Q: What does HSE06+D3(BJ) give for monoclinic hafnium platinum selenide (Hf3Pt2Se10) (space group C2/m)?
A: The heat of formation is -1.1 eV per atom.